Ag3TlBi2O6 [C2/m]; DFT (PBEsol) (remark: doubtful: the cell and its end members may not have kept one structure); energy of mixing from AgTlO2 and AgBiO2 in the R-3m structure: -16.54 meV/atom